Calculated properties

At the PBEsol level, Al1 La3 (P6₃/mmc) (constrained to the Ce₃Al lattice) shows a mean density of states in a window of roughly ±0.2 eV centred on E_F of 1.125 states/eV per atom. According to revPBE, CuNb (Pm-3m) (remark: doubtful) has a mean density of states in a window of roughly ±0.2 eV centred on E_F of 0.666 states/eV per atom. At the PBE level, RbLaIrO4 (I4mm) (+2% biaxial strain in the (100) plane, other dimensions held) shows a mean density of states in a window of roughly ±0.2 eV centred on E_F of 0.564 states/eV per atom, an E_strain of 8.145 meV/atom and a mean biaxial stress (tension positive) of 4.750 GPa. According to PBEsol, Ga2 La1 Ni1 (Cmmm) (at 3 GPa) has a mean density of states in a window of roughly ±0.2 eV centred on E_F of 0.717 states/eV per atom. According to PBE+SOC, Ge6 O1 (P-31m) (remark: doubtful: the k-mesh, or the interpolation on it, may be too coarse) has a mean density of states in a window of roughly ±0.2 eV centred on E_F of 0.492 states/eV per atom. According to PBE, Ti5Nb (Pmm2) (-2% biaxial strain in the (001) plane) has a mean density of states in a window of roughly ±0.2 eV centred on E_F of 1.190 states/eV per atom, an E_strain of 9.675 meV/atom and a mean biaxial stress (tension positive) of -4.656 GPa. At the LDA level, As1 In1 N1 V1 (P3m1) shows a mean density of states in a window of roughly ±0.2 eV centred on E_F of 0.855 states/eV per atom, a largest single-site spin moment (m_max) of 0.000 μB and a spin polarization near the Fermi level of 36.81 %. At the PBEsol level, Ge1 Ni4 Si3 (Pm) (-3% biaxial strain parallel to (001), zero out-of-plane strain) shows a mean density of states in a window of roughly ±0.2 eV centred on E_F of 0.277 states/eV per atom, an E_strain of 31.59 meV/atom and a mean biaxial stress (tension positive) of -14.85 GPa. At the r2SCAN level, Ge1 O6 Ru1 Sr2 (I4/m) shows a mean density of states in a window of roughly ±0.2 eV centred on E_F of 0.300 states/eV per atom, a spin polarization near the Fermi level of -99.87 % and a largest single-site spin moment (m_max) of 1.098 μB. At the PBEsol level, Ga1 Li1 Nb2 O6 (Pmm2) (at 8 GPa) shows a mean density of states in a window of roughly ±0.2 eV centred on E_F of 0.367 states/eV per atom. At the rev-vdW-DF2 level, Mo1 Te4 Ti1 (P-6m2) (shear strain of +3% between the [11-20] and [0001] directions) shows a mean density of states in a window of roughly ±0.2 eV centred on E_F of 0.324 states/eV per atom. According to LDA+SOC, Sr3Cd (Fm-3m) has a mean density of states in a window of roughly ±0.2 eV centred on E_F of 1.016 states/eV per atom and a ⟨v_F⟩ of 2.675 10⁵ m/s. According to PBE, As2 Mn1 Nb1 (P-3m1) (biaxial ε_∥ = +1%, (0001) plane) (remark: doubtful: it relaxed to a cell whose proportions differ from the given one's by over 8%) has a mean density of states in a window of roughly ±0.2 eV centred on E_F of 0.547 states/eV per atom, a ⟨v_F⟩ of 3.436 10⁵ m/s, a spin polarization near the Fermi level of -33.79 %, a largest single-site spin moment (m_max) of 3.612 μB, an E_strain of 1.159 meV/atom and a mean biaxial stress (tension positive) of 1.247 GPa. According to SCAN, Hf2MoSi6 (I4/mmm) has a mean density of states in a window of roughly ±0.2 eV centred on E_F of 0.325 states/eV per atom. According to SCAN, As1 In1 N1 Sc1 (P3m1) (constrained to the InGaNAs lattice) has a mean density of states in a window of roughly ±0.2 eV centred on E_F of 0.296 states/eV per atom. According to PBE, Ni3 Sn4 (C2/m) has a mean density of states in a window of roughly ±0.2 eV centred on E_F of 0.441 states/eV per atom. At the rev-vdW-DF2 level, Mo1 Ru3 Si3 Zr2 (Amm2) (remark: doubtful: the average over energy may be far from the value at the Fermi level itself, and can even change the other way) shows a mean density of states in a window of roughly ±0.2 eV centred on E_F of 0.587 states/eV per atom. At the r2SCAN+rVV10 level, Pb1 S4 Si1 Zn1 (R3m) shows a mean density of states in a window of roughly ±0.2 eV centred on E_F of 0.240 states/eV per atom. At the r2SCAN level, MoPtSi (F-43m) shows a mean density of states in a window of roughly ±0.2 eV centred on E_F of 1.308 states/eV per atom and a ⟨v_F⟩ of 2.372 10⁵ m/s. At the PBE level, SrFeNO2 (P4/mmm) (+1% biaxial strain in the (001) plane) shows a mean density of states in a window of roughly ±0.2 eV centred on E_F of 0.461 states/eV per atom, a spin polarization near the Fermi level of -13.06 %, a largest single-site spin moment (m_max) of 2.053 μB, an E_strain of 1.836 meV/atom and a mean biaxial stress (tension positive) of 2.583 GPa. At the r2SCAN level, C1 Li6 S1 (P-6m2) (biaxial ε_∥ = +3%, (0001) plane) shows a mean density of states in a window of roughly ±0.2 eV centred on E_F of 0.079 states/eV per atom. At the LDA level, titanium monoboride (Pnma) shows a mean density of states in a window of roughly ±0.2 eV centred on E_F of 0.503 states/eV per atom. At the PBEsol level, WN (P63mc) (on the lattice of NbN) shows a mean density of states in a window of roughly ±0.2 eV centred on E_F of 0.797 states/eV per atom and a ⟨v_F⟩ of 3.065 10⁵ m/s. At the PBE+D3 level, Zn2AsF (R3m) shows a mean density of states in a window of roughly ±0.2 eV centred on E_F of 0.041 states/eV per atom.